{"formula": "YAg2Si2 (yttrium silver silicide)", "sg": "I4/mmm", "xc": "HSE", "remark": "without LO-TO splitting", "highest Γ-point phonon frequency [cm⁻¹]": 488}
{"formula": "Ge3SiSn2", "sg": "P3m1", "xc": "r²SCAN", "a-axis length [Å]": 4.199, "unit-cell edge length c [Å]": 10.32, "mass density [g/cm³]": 5.095, "mean nearest-neighbour distance [Å]": 2.544}
{"formula": "Ag2Cs2HgSe4Zn", "sg": "C222", "xc": "r²SCAN", "CBM effective mass [m_0]": 0.19}
{"formula": "yttrium scandate", "sg": "R3c", "xc": "MACE-MPA-0 (machine-learned potential)", "ΔEf [eV per atom]": -3.67}
{"formula": "ordered Sc0.5Al0.5N", "sg": "R3m", "case": "at 6 GPa", "xc": "r²SCAN", "remark": "without LO-TO splitting", "highest Γ-point phonon frequency [cm⁻¹]": 737}
{"formula": "Ba2BrClF2", "sg": "P4mm", "xc": "r²SCAN", "remark": "without LO-TO splitting", "highest Γ-point phonon frequency [cm⁻¹]": 275}
{"formula": "L11 CuNi", "sg": "R-3m", "xc": "TM", "cell volume per atom [Å3/atom]": 10.7}
{"formula": "cubic cadmium peroxide", "case": "-1.2% biaxial strain in the (110) plane", "xc": "r²SCAN", "mass density [g/cm³]": 6.460, "mean nearest-neighbour distance [Å]": 1.752, "smallest first-neighbour distance of cadmium [Å]": 2.283, "largest Cd–ligand distance in the first coordination shell [Å]": 2.312, "strain perpendicular to the (110) plane [%]": 1.405}
{"formula": "nickel germanide", "sg": "P4/nmm", "case": "-1.5% biaxial strain in the (110) plane", "xc": "HSE", "calculated VBM–CBM gap [eV]": 0.00}
{"formula": "La5Ag", "sg": "P4/mmm", "case": "+2% biaxial strain in the (110) plane", "xc": "r²SCAN", "cell volume per atom [Å3/atom]": 34.1}
{"formula": "ClH2Tl3", "sg": "Immm", "case": "at 1.5 GPa", "xc": "CHGNet 0.3.0 (machine-learned potential)", "cell volume per atom [Å3/atom]": 21.5}
{"formula": "Ag2InSnSb2 (silver indium tin antimonide)", "sg": "R3m", "case": "-1.5% uniaxial strain along [0001]", "xc": "r²SCAN", "calculated VBM–CBM gap [eV]": 0.00}
{"formula": "Al5GaN5Sb", "sg": "P3m1", "xc": "r²SCAN", "cell volume per atom [Å3/atom]": 13.2}
{"formula": "LaAlSn", "sg": "P-6m2", "xc": "MS1", "remark": "doubtful", "mean carrier speed at the Fermi energy [10⁵ m/s]": 3.637}
{"formula": "Zn3Si (zinc silicide)", "sg": "Cmmm", "case": "on the lattice of Cu3Si", "xc": "r2SCAN+SOC", "remark": "doubtful", "mean carrier speed at the Fermi energy [10⁵ m/s]": 14.02}
{"formula": "Mg2ZnAs2 (magnesium zinc arsenide)", "sg": "P3m1", "case": "-0.75% biaxial strain in the (0001) plane", "xc": "r²SCAN", "strain perpendicular to the (0001) plane [%]": 0.433}
{"formula": "MgCdZn2S4 (magnesium cadmium zinc sulfide)", "sg": "P-42m", "xc": "mBEEF", "CBM effective mass [m_0]": 0.23}
{"formula": "Ga3ScO6 (gallium scandium oxide)", "sg": "R-3", "xc": "GW (G0W0@HSE06)", "calculated VBM–CBM gap [eV]": 5.12}
{"formula": "Sr2AlNbO6", "sg": "I4/m", "case": "-1.2% uniaxial strain along [110]", "xc": "r²SCAN", "remark": "doubtful", "static εr": 25.3, "experiment": "unstrained Sr2AlNbO6 (Fm-3m): static permittivity 19 (ceramic, at 8.3 GHz, sintered in oxygen)"}
{"formula": "NbNiSi (niobium nickel silicide)", "sg": "I4/mmm", "xc": "MACE-MPA-0 (machine-learned potential)", "elastic stiffness c44 [GPa]": 88.64, "polycrystalline Poisson's ratio ν (Hill average)": 0.309, "speed of sound (longitudinal, polycrystalline) [km s⁻¹]": 6.717, "transverse wave speed cT in a polycrystalline solid [km s⁻¹]": 3.529, "θD from elastic constants [K]": 492.1}
{"formula": "SnTeS4", "sg": "P2/m", "xc": "r2SCAN+D3(BJ)", "remark": "without LO-TO splitting", "highest Γ-point phonon frequency [cm⁻¹]": 331}
{"formula": "Al3As2InP2", "sg": "P-4m2", "case": "-1% uniaxial strain along [110]", "xc": "r²SCAN", "cell volume per atom [Å3/atom]": 22.8}
{"formula": "Nb-Co-In compound Nb3Co2In3", "sg": "P-62m", "xc": "r²SCAN", "mass density [g/cm³]": 8.912, "mean nearest-neighbour distance [Å]": 2.708, "a-axis length [Å]": 7.184, "unit-cell edge length c [Å]": 3.089, "avg. NN distance at the Nb site (12 neighbors) [Å]": 2.894}
{"formula": "CaZnSi", "sg": "P63/mmc", "xc": "r²SCAN", "cell volume per atom [Å3/atom]": 21.0}
{"formula": "Se4TaTe2Zr2", "sg": "C2/m", "xc": "BEEF-vdW", "ΔEf [eV per atom]": -0.96}
{"formula": "AsFSSe4", "sg": "P1", "xc": "r2SCAN+D3(BJ)", "ΔEf [eV per atom]": -0.37}
{"formula": "Mn2AlGe (manganese aluminum germanide)", "sg": "I4mm", "case": "-1% uniaxial strain along [110]", "xc": "HSEsol", "calculated VBM–CBM gap [eV]": 0.00}
{"formula": "MgCd2Zn3Se6 (magnesium cadmium zinc selenide)", "sg": "Pmm2", "xc": "PET-OMAD-S+D3(BJ) (machine-learned potential)", "remark": "without LO-TO splitting", "highest Γ-point phonon frequency [cm⁻¹]": 335}
{"formula": "GeSnSTe", "sg": "C2/m", "xc": "SevenNet-l3i5 (machine-learned potential)", "cell volume per atom [Å3/atom]": 26.0}
{"formula": "K3SbTe3", "sg": "R3m", "xc": "AM05", "remark": "doubtful: it includes the strain energy of another functional's geometry", "ΔEf [eV per atom]": -0.71}
{"formula": "Al3As4In3Sb2", "sg": "P3m1", "case": "at 2 GPa", "xc": "revM11", "calculated VBM–CBM gap [eV]": 5.12}
{"formula": "ordered Sn0.5Ge0.5", "sg": "P3m1", "xc": "HSE", "cell volume per atom [Å3/atom]": 28.8}